Computed values

crystal	space group	theory	result
In6AlGaAs8	Amm2	MACE-MPA-0 (machine-learned potential)	arithmetic mean of the Voigt and Reuss shear moduli 23.47 GPa; polycrystalline Young's modulus (Hill) 61.82 GPa; Poisson's ratio (Hill) 0.317; H_V (empirical estimate) 3.544 GPa; aggregate compressional wave velocity V_P 4.137 km/s; polycrystalline shear wave velocity 2.141 km/s
RhAg6	I4/mmm	PET-OMat-S (machine-learned potential)	arithmetic mean of the Voigt and Reuss shear moduli 28.59 GPa; polycrystalline Young's modulus (Hill) 78.37 GPa; C11 151.2 GPa; C12 67.51 GPa; C13 88.21 GPa; C33 118.2 GPa
CdHg2Zn2Se5	R3m	PET-OMat-S (machine-learned potential)	arithmetic mean of the Voigt and Reuss shear moduli 17.87 GPa; polycrystalline Young's modulus (Hill) 47.52 GPa; C11 68.79 GPa; C12 35.17 GPa; C13 31.49 GPa; C33 85.66 GPa
TiNi5Cu10	Cmmm	MACE-MPA-0 (machine-learned potential)	arithmetic mean of the Voigt and Reuss shear moduli 55.13 GPa; polycrystalline Young's modulus (Hill) 146.8 GPa; Poisson's ratio (Hill) 0.332; aggregate compressional wave velocity V_P 5.066 km/s; polycrystalline shear wave velocity 2.543 km/s; Debye temperature Θ_D from the average sound velocity 372.0 K